First-principles data

We ran DFT-LDA on Be4Se3O (P-43m) (+2% uniaxial strain along [110]) (remark: without LO-TO splitting) and found that its top zone-centre optical mode is 656 cm^-1.
When Al4NbTi3 (C2) is calculated with GGA-PBEsol (remark: doubtful), the electrical resistivity at 300 K is 133.9 uOhm cm.
When TiLa2PbO6 (R-3) is calculated with GW (G₀W₀@PBE), the calculated direct gap E_g,dir is 3.235 eV.
When Al2InNP2 (Imm2) is calculated with GGA-PBEsol (remark: doubtful), the ε(0) is 12.6.
We ran PET-OMat-S (machine-learned potential) on RhLi3O4 (Cmmm) (+1% biaxial strain in the (010) plane) and found that its atomic volume is 9.1 Å³/atom.
When SnGa2S (I-42d) is calculated with TM, the m_e* is 0.05 m0.
When Au2GaAlO4 (P-6m2) is calculated with GGA-PBEsol, the elastic stiffness constant C44 is 31.87 GPa, the Hill-averaged Poisson ratio is 0.338, the longitudinal acoustic velocity (polycrystalline average) is 5.213 km s⁻¹, the v_t (polycrystal) is 2.581 km s⁻¹ and the Debye temperature from elastic constants is 382.1 K.
When GaCoRe2 (F-43m) is calculated with SevenNet-l3i5 (machine-learned potential), the lowest optical phonon frequency at Γ (imaginary shown as negative) is 77.36 cm^-1.
We ran WC on AlCuCo2 (Fm-3m) (on the lattice of Rh2CuAl) and found that its magnetization M is 0.37 Bohr magnetons per atom.
We ran r2SCAN+D3(BJ) on PtSnS2Te2 (P2/m) (-1.2% uniaxial strain along [100]) and found that its strain energy is 0.239 meV per atom and its uniaxial stress σ (positive in tension) is -0.240 GPa.
When Sc2SiGe (Amm2) is calculated with r²SCAN, the a-axis length is 3.711 Å, the unit-cell edge length b is 4.005 Å, the c is 9.983 Å, the volumetric mass density is 4.267 g/cc, the ⟨d_NN⟩ is 2.639 Å and the shortest bond length from Ge to its first coordination sphere is 2.514 Å.
Measurements on Ir2Si (Pnma) find a density of 17.066 g/cm³ (X-ray). When Ir2Si (Fm-3m) is calculated with GGA-PBEsol, the a-axis length is 5.595 Å, the volumetric mass density is 15.65 g/cc and the ⟨d_NN⟩ is 2.423 Å.
When Mg6Te5S (P31m) is calculated with PET-OMat-S (machine-learned potential), the v_t (polycrystal) is 1.926 km s⁻¹ and the Debye temperature from elastic constants is 202.2 K.
We ran r²SCAN on MgTiTeO6 (P312) and found that its atomic volume is 11.2 Å³/atom.
When Ti4C (I41/amd) is calculated with GGA-PBEsol (remark: doubtful), the electrical resistivity at 300 K is 151.5 uOhm cm.
We ran HSE on NbGe2 (P6222) and found that its atomic volume is 16.0 Å³/atom.
When Pd2YAg (P4/mmm) is calculated with PET-OMat-S (machine-learned potential), the B_0 is 97 GPa.
We ran HSE on Ag2BaO2 (I41/amd) and found that its volumetric mass density is 6.787 g/cc, its ⟨d_NN⟩ is 2.173 Å, its a-axis length is 5.930 Å, its c is 10.72 Å and its average distance between Ag and its 2 nearest neighbours is 2.074 Å.
We ran r²SCAN on ZnSiN2 (R-3m) (+0.5% uniaxial strain along [11-20]) and found that its strain energy is 0.312 meV per atom and its uniaxial stress σ (positive in tension) is 2.445 GPa.
When L21 Fe2MnSi (-1.5% uniaxial strain along [001]) is calculated with r2SCAN+SOC, the near-Fermi-level density of states (DOS, window half-width ≈ 0.2 eV) is 0.736 states/eV per atom, the largest local spin magnetic moment μ_spin is 2.793 μB and the max. abs. orbital moment on a single atom is 0.018 μB.
We ran HSE on PdNiCo4Y6 (I4/mmm) (+2.4% uniaxial strain along [100], other dimensions held) and found that its magnetization M is 0.22 Bohr magnetons per atom.
We ran HSE on NdInOSe2 (P4/nmm) (at 3 GPa) and found that its magnetization M is 0.60 Bohr magnetons per atom.
We ran GGA-PBEsol on ordered Sn0.5Ge0.4Si0.1 (Imm2) and found that its lowest optical phonon frequency at Γ (imaginary shown as negative) is 33.95 cm^-1.
When Nb4CN3 (P-3m1) is calculated with r²SCAN, the near-Fermi-level density of states (DOS, window half-width ≈ 0.2 eV) is 0.283 states/eV per atom.
We ran HSE on ordered ZrCuGe0.5Si0.5Sb (P-4m2) (remark: doubtful: it includes the strain energy of another functional's geometry) and found that its ΔH_f is -0.51 eV atom⁻¹.
We ran HSE on InSiCN (P3m1) and found that its calculated direct gap E_g,dir is 2.665 eV and its direction-averaged hole mass m_h (harmonic mean) is 0.555 m0.
When Hf2Ta2CN3 (P3m1) (on the lattice of Hf2Zr2CN3) is calculated with r²SCAN, the ⟨d_NN⟩ is 2.260 Å and the average distance from the Ta site to its 6 nearest neighbors is 2.277 Å.
We ran MACE-MPA-0 (machine-learned potential) on cubic perovskite SrFeO3 (Pm-3m) (+4.5% uniaxial strain along [001], other dimensions held) and found that its strain energy is 16.67 meV per atom and its uniaxial stress σ (positive in tension) is 9.202 GPa.
When RbCsAg3AuP2 (Cm) is calculated with r²SCAN (remark: doubtful), the m_e* is 0.26 m0.
We ran PET-MAD-S 1.6 (machine-learned potential) on In2ScNaCl6 (R3) and found that its lowest optical phonon frequency at Γ (imaginary shown as negative) is 28.00 cm^-1.
When ZrMoS2Te2 (P3m1) is calculated with SCAN+rVV10, the ΔH_f is -0.84 eV atom⁻¹.
We ran r²SCAN on Zr3Nb3Ir2 (Pmm2) and found that its near-Fermi-level density of states (DOS, window half-width ≈ 0.2 eV) is 0.810 states/eV per atom.